## Al diffusion along the Σ13 (320)[001] symmetric tilt grain boundary in fcc Cu
RPBE results
remark: the same calculation in r2SCAN missed its lab check
segregation energy from the Cu lattice interior, most stable bulk site as reference (negative = stable segregation): -0.12 eV